Simulation summary

formula	system	functional	remark	result
CoCp2 adsorbed on fluorinated monoclinic HfO2(-111), with 18.3 F per nm²	coverage 0.76 per nm², intact	RPBE-D3//r²SCAN+rVV10	not checked against measurements; the surface is metastable, as it has a lower form; a bond of the surface opens	adsorption energy E_ads (negative = exothermic) -1.13 eV
AlHMe2 adsorbed on a free monolayer of MoS2	coverage 0.72 per nm², intact	rev-vdW-DF2//r²SCAN+rVV10	not checked against measurements; counts from the monomer, though the vapour can be largely dimers	adsorption energy E_ads (negative = exothermic) -0.54 eV
SiH4 at the mono-H-terminated Ge(110) surface, one H per topmost Ge	coverage 0.74 per nm², intact	r²SCAN+rVV10	not checked against measurements	adsorption energy E_ads (negative = exothermic) -0.15 eV
SiH2I2(ads) on CoSi2(111) with Si termination	-	optB88-vdW//rev-vdW-DF2	the same calculation in rev-vdW-DF2 missed its lab check	E_ads (negative if bound) -0.63 eV; reaction energy to form it from the gases HI, SiH4 and H2 -2.00 eV
Zr(NEtMe)4 adsorbed on amorphous SiO2 with 4.1 OH per nm²	coverage 0.69 per nm², intact	HSE06-D3//r²SCAN+rVV10	the same calculation in r2SCAN+rVV10 missed its lab check; one small patch, and a learned potential made the glass; the surface is metastable, as it has a lower form; at best metastable, as a reacted form is lower in r2SCAN+rVV10	adsorption energy E_ads (negative = exothermic) -1.54 eV
C2H6(ads) on NbSi2(10-12) with Si termination	-	RPBE//rev-vdW-DF2	the same calculation in rev-vdW-DF2 missed its lab check	E_ads (negative if bound) 0.11 eV; formation energy referenced to gas-phase CH4 and H2 0.93 eV
HCN_ads on copper (111)	-	RPBE//rev-vdW-DF2	the same calculation in rev-vdW-DF2 missed its lab check	E_ads (negative if bound) 0.10 eV; reaction energy to form it from the gases CH4, NH3 and H2 3.30 eV
MeSH adsorbed on TiN(111), with a full layer of O in the places of the next N, and H on one O in three	coverage 1.08 per nm², intact	r²SCAN+rVV10	not checked against measurements; an idealized termination	adsorption energy E_ads (negative = exothermic) -0.58 eV
SiH3(NiPr2) on hydroxylated α-Al2O3(0001) with 15.3 bridging OH per nm²	coverage 0.73 per nm², intact	rev-vdW-DF2//r²SCAN+rVV10	not checked against measurements	adsorption energy E_ads (negative = exothermic) -0.58 eV
cyclo[CH2CH2CH2CH2CH2] adsorbed on Mo(111)	-	optB88-vdW//rev-vdW-DF2	the same calculation in rev-vdW-DF2 missed its lab check	E_ads (negative if bound) -0.61 eV; formation energy referenced to gas-phase CH4 and H2 2.87 eV
HCN on Si-terminated C54-TiSi2(111)	-	r²SCAN+rVV10//rev-vdW-DF2	the same calculation in rev-vdW-DF2 missed its lab check	E_ads (negative if bound) -1.68 eV; reaction energy to form it from the gases CH4, NH3 and H2 1.91 eV
AlMe3 adsorbed on bare tetragonal SrTiO3(001), SrO-ended	coverage 0.83 per nm², intact	HSE06-D3//r²SCAN+rVV10	not checked against measurements; the real surface's reconstruction is left out; counts from the monomer, though the vapour can be largely dimers	adsorption energy E_ads (negative = exothermic) -3.42 eV
otherwise clean Rh(111) slab with adsorbed Hf(N(CH3)2)4	coverage 1.01 per nm², intact	vdW-DF2	the same calculation in r2SCAN+rVV10 missed its lab check	adsorption energy E_ads (negative = exothermic) -2.02 eV
AlCl3 adsorbed on β-Si3N4(0001) with 6.0 F and 6.0 NH per nm²	coverage 0.67 per nm², intact	RPA+rSE@PBEsol//r²SCAN+rVV10	not checked against measurements; counts from the monomer, though the vapour can be largely dimers	adsorption energy E_ads (negative = exothermic) -0.98 eV
SiH2(NHtBu)2 adsorbed on Si(100)-(2×1), with one OH and one H on each dimer, and every OH on the same side of the row	coverage 0.42 per nm², intact	RPBE-D3//r²SCAN+rVV10	not checked against measurements	adsorption energy E_ads (negative = exothermic) -0.94 eV
TiF4 adsorbed on Ru(0001), with a full layer of H in fcc hollows	coverage 0.99 per nm², intact	r²SCAN+rVV10	not checked against measurements	adsorption energy E_ads (negative = exothermic) -0.33 eV
H2O on the bare MgO(100) surface	coverage 0.71 per nm², intact	HSE06-D3//r²SCAN+rVV10	-	adsorption energy E_ads (negative = exothermic) -0.64 eV
Sn(NMe2)4 adsorbed on 4H-SiC(0001), with one H on each top Si atom	coverage 1.02 per nm², intact	RPBE-D3//r²SCAN+rVV10	not checked against measurements	adsorption energy E_ads (negative = exothermic) -0.58 eV
CF2 adsorbate on the (110) face of fluorinated rutile TiO2, 5.2 terminal F/nm² and 5.2 bridging F/nm²	coverage 0.87 per nm², intact	ωB97M-V//r²SCAN+rVV10	not checked against measurements; depends on the slab's thickness; the surface is metastable, as it has a lower form; at best metastable, as a reacted form is lower in r2SCAN+rVV10	adsorption energy E_ads (negative = exothermic) -0.09 eV
NiCl2* on Ni/Si-terminated NiSi(111)	-	optB88-vdW//rev-vdW-DF2	the same calculation in rev-vdW-DF2 missed its lab check	E_ads (negative if bound) -4.03 eV; energy of formation from Ni(s), HCl(g) and H2(g) -2.76 eV
CH3CHNCH3(ads) on RuAl(100) with Al termination	-	rev-vdW-DF2	this method missed its lab check	E_ads (negative if bound) -1.43 eV; reaction energy to form it from the gases CH4, NH3 and H2 2.03 eV
CO2 adsorbed on Ir(111) precovered with 3.9 C per nm²	1.03 nm² cell	rev-vdW-DF2	this method missed its lab check on clean surfaces; the search may have missed a lower arrangement of the layer	E_ads (negative if bound) -0.20 eV; adsorption energy penalty vs. the clean surface (positive = weaker binding) -0.03 eV